DFT results

amorphous SiO2 with 4.1 OH per nm², MoF6 adsorbed on a full inhibitor layer of acetic acid (bound by AcOH + OH* → C2H3O2* + H2O; 3.4 per nm²), 1.45 nm² cell; optB88-vdW//r2SCAN+rVV10 (remark: not checked against measurements; one patch of a glass that a learned potential made; the slab has a lower form); molecular adsorption energy (negative if bound): -0.44 eV